Simulation summary

Compound & Symmetry & Case & Functional & Remark & Energy of substitution [eV] \\
\hline
ordered Ga0.5Al0.5N & Cm, No. 8 & Zn dopant on a Ga site (site 1 of 2), 1 in 8 & SevenNet-l3i5 (machine-learned potential) & - & 2.0 \\
Al3In3P2Sb4 & P3m1, No. 156 & Se dopant on a P site (next to 4 In), 1 in 6 & PBE & - & -0.1 \\
ordered ZnSn0.5Si0.5O3 & R3, No. 146 & Ga dopant on a Zn site (6-fold site), 1 in 8 & SevenNet-0 (machine-learned potential) & - & -0.1 \\
MoGeSi & I4mm, No. 107 & W dopant on a Mo site, 1 in 9 & PBEsol & doubtful: it includes the strain energy of another functional's geometry & 0.5 \\